DFT results

Within PET-OMat-S (machine-learned potential), Ta₃Co₇NiAl (P3m1) (remark: without LO-TO splitting) is found to have a highest optical phonon frequency at Γ of 374 cm-1.

Within LDA, Mn₂Ga₃ (P3̄m1) ((0001) in-plane biaxial strain of -1.2%) is found to have a magnetization M of 0.54 μB per atom.

Within GGA-PBEsol, orthorhombic NiGe (Pnma) (+1% biaxial strain in the (001) plane) (remark: doubtful) is found to have a ΔE vs. the undeformed cell of 1.972 meV atom⁻¹.

Within PET-OMat-S (machine-learned potential), CrNi6Sn (P4/mmm) (+2% uniaxial strain along [001], other dimensions held) is found to have a ΔE vs. the undeformed cell of 3.548 meV atom⁻¹ and an axial stress under uniaxial loading (tensile positive) of 4.680 GPa.

α-quartz germanium(IV) oxide (uniaxial strain ε = -0.75% along [11̄00]) was studied in rigid-ion Morse (force field), where its ΔE vs. the undeformed cell equals 0.117 meV atom⁻¹ and its axial stress under uniaxial loading (tensile positive) equals -0.342 GPa.

NbRu₄Al₃ (Cmmm) ((100) in-plane biaxial strain of -1.6%) was studied in HSE06, where its theoretical energy band gap equals 0.00 eV.

Within G0W0+BSE, CaBi₂ZrO₆ (R3) is found to have a R(589 nm) of 18.29 % and an optical constant n at 589 nm of 2.495.

Zr₂CoPtCu₂Al₂ (P4̄m2) was studied in MACE-MPA-0 (machine-learned potential) (remark: doubtful: the cell is unstable against strain in DFT), where its elastic stiffness coefficient c44 equals 29.62 GPa, its isotropic Poisson ratio (VRH) equals 0.415, its vL (polycrystal) equals 4.774 km/s, its shear sound speed (polycrystalline) equals 1.816 km/s and its Debye temperature from elastic constants equals 246.8 K.

Within OFR2, AuCu₇ (Fm3̄m) is found to have a mean atomic volume of 12.2 Å^3/atom.

Within vdW-DF-cx, NbHgI₄ (C2/m) (remark: doubtful: it relaxed to a cell whose proportions differ from the given one's by over 8%) is found to have a theoretical energy band gap of 0.00 eV.

Ti₄TaC₅ (I4/m) was studied in HSE06, where its theoretical energy band gap equals 0.00 eV.

LaNi₂Ga (P6₃/mmc) was studied in HISS (remark: without LO-TO splitting), where its highest optical phonon frequency at Γ equals 232 cm-1.

AlPd₂Cu (P4/mmm) was studied in GGA-PBEsol, where its bulk modulus K equals 182 GPa.

Within MACE-MPA-0 (machine-learned potential), Fe₁₄CoNi (I4/mmm) ((001) in-plane biaxial strain of -1%) is found to have a ΔE vs. the undeformed cell of 1.860 meV atom⁻¹ and an average in-plane stress (σxx + σyy)/2 (tensile > 0) of -2.490 GPa.

Within HSE06, Zn2V3MnO8 (R-3m) (+1.5% biaxial strain in the (0001) plane, other dimensions held) is found to have a maximum site-projected spin moment of 4.073 Bohr magnetons.

YbPt₅ (Cm) ((001) in-plane biaxial strain of +2%) was studied in r²SCAN, where its average DOS within approximately ±0.2 eV of the Fermi level equals 0.799 states/eV per atom.

InGaS₃ (Cmc2₁) ((010) in-plane biaxial strain of -1.2%) was studied in PBEsol+D3, where its hole effective mass (harmonic mean over directions) equals 0.793 m_0.

RhAgF₆ (R3̄) was studied in SevenNet-0 (machine-learned potential) (remark: doubtful: it relaxed to a cell whose proportions differ from the given one's by over 8%), where its lowest zone-center optical phonon frequency (negative if imaginary) equals 74.97 cm-1.

Within r²SCAN, TiMn4Mo (F-43m) is found to have a vL (polycrystal) of 6.735 km/s, a shear sound speed (polycrystalline) of 3.111 km/s and a Debye temperature from elastic constants of 452.7 K.

Ga₄AlInN₆ (R3) was studied in HLE17, where its hole effective mass (harmonic mean over directions) equals 0.549 m_0.

Within LDA, ordered Si₀.₅Ge₀.₂₅Sn₀.₂₅ (Pmm2) ((001) in-plane biaxial strain of +3%) is found to have a lowest zone-center optical phonon frequency (negative if imaginary) of 73.39 cm-1.

GaSeS (P1) was studied in HISS, where its mean atomic volume equals 24.6 Å^3/atom.

Co2NiCu2Al5 (Cm) (on the lattice of Ru2NiCu2Al5) was studied in r2SCAN+rVV10, where its average DOS within approximately ±0.2 eV of the Fermi level equals 0.480 states/eV per atom.

Within DD-PBE0, RbScSSe (R3m) is found to have a theoretical energy band gap of 2.56 eV.

Within WC, ScAuIn₅ (P4/mmm) (uniaxial strain ε = -1% along [001]) is found to have an average DOS within approximately ±0.2 eV of the Fermi level of 0.438 states/eV per atom.

LiBa₄Nb₃O₁₂ (Im3̄m) was studied in DD-r2SCANH, where its theoretical smallest direct gap equals 4.705 eV and its median photon energy of the optical transitions equals 10.18 eV.

Within LAK, Pt5Ru (Cmmm) is found to have an average DOS within approximately ±0.2 eV of the Fermi level of 1.474 states/eV per atom.

Within r2SCAN-L, Y₂Cu₂In (P4/mbm) is found to have an average DOS within approximately ±0.2 eV of the Fermi level of 0.772 states/eV per atom.

TaGaO₂ (R3̄m) was studied in SG4, where its mean atomic volume equals 12.6 Å^3/atom.

Cd₂MgZn₃S₆ (Pm) was studied in GLLB-SC, where its theoretical energy band gap equals 3.10 eV.

Within OFR2, TiSn₂Se₆ (R3̄) is found to have an average DOS within approximately ±0.2 eV of the Fermi level of 0.257 states/eV per atom.

Within optB88-vdW, Nb₆GeSb (Pm3̄) (remark: doubtful: the average over energy may be far from the value at the Fermi level itself, and can even change the other way) is found to have an average DOS within approximately ±0.2 eV of the Fermi level of 1.224 states/eV per atom.